Calculated properties

amorphous silicon-carbon-nitrogen-hydrogen (67 at.% Si, 6 at.% C, 7 at.% N and 20 at.% H, 2.205 g/cc) | r²SCAN with HSE06's shift (remark: a learned potential made the glass; this method failed a lab check: refractive index) | refractive index at 633 nm 3.595
a-Sb0.41Te0.09Se0.5 | r2SCAN (remark: a learned potential made the glass) | static dielectric constant 29.2
amorphous Al70Mg14B8Si8 oxide | r2SCAN (remark: a learned potential made the glass) | static dielectric constant 8.20
a-Si0.63La0.37O1.81 | r²SCAN with HSE06's shift (remark: a learned potential made the glass) | refractive index at 633 nm 1.725
a-Hf0.53Ti0.47O2 | r²SCAN+rVV10 (remark: a learned potential made the glass) | density 7.041 g/cm³ | Young's modulus 142 GPa | mean coordination of the cations 6.14 | mean bond length 2.037 Å | formation energy -3.53 eV/atom
amorphous Zr0.53Ca0.34P0.13 alloy | r2SCAN (remark: a learned potential made the glass) | density 3.957 g/cm³ | mean coordination 11.7 | mean bond length 3.352 Å | formation energy -0.208 eV/atom
amorphous As41Ge27Te20S12 | r²SCAN with HSE06's shift (remark: a learned potential made the glass) | refractive index at 1550 nm 3.976
amorphous silicon aluminum oxynitride (Al/(Si+Al) = 0.09, N/(N+O) = 0.28) | r²SCAN with HSE06's shift (remark: a learned potential made the glass) | calculated Tauc gap 5.87 eV | refractive index at 633 nm 1.652
amorphous Ti39Ta37Zr24 oxide | r²SCAN with HSE06's shift (remark: a learned potential made the glass) | calculated Tauc gap 4.28 eV | refractive index at 633 nm 2.234
a-Ga0.15Ag0.1Si0.25S0.5 | r²SCAN with HSE06's shift (remark: a learned potential made the glass; this method failed a lab check: Tauc gap, between like materials) | calculated Tauc gap 1.74 eV
a-Li0.35Si0.3B0.27Al0.08O1.3 | r²SCAN+rVV10 (remark: a learned potential made the glass) | density 2.271 g/cm³ | Young's modulus 57.3 GPa | mean coordination of the cations 3.77 | mean bond length 1.731 Å | formation energy -2.73 eV/atom
a-Ge0.12Si0.15Te0.38Se0.35 | r²SCAN with HSE06's shift (remark: a learned potential made the glass) | refractive index at 1550 nm 2.920
amorphous silicon boron oxynitride (B/(Si+B) = 0.22, N/(N+O) = 0.3) | r2SCAN (remark: a learned potential made the glass) | static dielectric constant 4.81
a-As0.1Sb0.6Te0.09S0.21 | r²SCAN with HSE06's shift (remark: a learned potential made the glass) | refractive index at 1550 nm 5.199
a-Ge0.41Se0.59 | r²SCAN with HSE06's shift (remark: a learned potential made the glass) | refractive index at 1550 nm 2.873
amorphous Mg48Al35Ta17 oxide | HSE06 (remark: a learned potential made the glass) | calculated gap with tail states 5.07 eV